At the r2SCAN+rVV10 level, the reaction O-H* + O-GaEt2* → (O)2GaEt* + C2H6 (later ligand exchange; following O-H* + GaEt3 → O-GaEt2* + C2H6; the grafted Ga is bonded to two O of the surface) on amorphous InGaZnO4 with 6.9 OH/nm² (1.16 nm² surface cell) (remark: one patch of a glass that a learned potential made) shows a net Bader charge of the reacting O atom at the saddle point of -1.27 e, a net Bader charge of the reacting H atom at the saddle point of 0.38 e, a net Bader charge of the reacting Ga atom at the saddle point of 1.60 e and a net Bader charge of the reacting C atom at the saddle point of -0.40 e.
At the r2SCAN+rVV10 level, the reaction O-In(NMe2)2* + NH3 → O-In(NH2)(NMe2)* + HNMe2 (co-reactant's ligand exchange; following O-H* + In(NMe2)3 → O-In(NMe2)2* + HNMe2; the grafted In is bonded to one O and one OH of the surface) on low-cristobalite SiO2(101) carrying 4.9 single (Q³) SiOH groups per 100 Å² (1.63 nm² supercell) (remark: the saddle covers only a later part of the step; the starting surface has a lower form; charges from the smooth valence density) shows a q_Bader(reacting O) at the TS of -1.52 e and a q_Bader(reacting In) at the TS of 1.70 e.
According to r2SCAN+rVV10, the etch step *AlCl2 + HCl(g) → *AlCl2-Cl + H (on 1 Cl) (HCl splitting its H-Cl bond; once the site has reacted with 2 HCl) on adsorbate-free (1-102) surface of alpha-phase Al2O3 (1.22 nm² surface cell) (remark: charges from the smooth valence density) has a net Bader charge on the O atom involved in the reaction at the transition state of -1.67 e, a net Bader charge on the Al atom involved in the reaction at the transition state of 2.47 e, a net Bader charge on the Cl atom involved in the reaction at the transition state of -0.55 e and a net Bader charge on the H atom involved in the reaction at the transition state of 0.41 e.
According to r2SCAN+rVV10, the etch step *In + *OH + HF(g) + NH3(g) → *In-F + H2O(g) + NH3(g) (HF turning OH into H2O, with NH3 as the proton's relay) on hydroxylated bixbyite In2O3(111) with 3.4 bridging OH per nm² (1.78 nm² surface cell) (remark: the saddle covers only a later part of the step; charges from the smooth valence density) has a net Bader charge on the O atom involved in the reaction at the transition state of -1.32 e, a net Bader charge on the F atom involved in the reaction at the transition state of -0.80 e and a net Bader charge on the N atom involved in the reaction at the transition state of -1.37 e.